Simulation summary

When a vacant O site in Bi3NbO7 [P-1, no. 2] (2i site at (0.28, 0.04, 0.43)) is calculated with DD-RSH-CAM (remark: further charges may be stable; By its imaginary polar vibration the perfect crystal would distort at 0 K, and these numbers are for the undistorted form), the transition level above valence band (+2/0) is 3.15 eV and the transition level below conduction band (+2/0) is 0.90 eV.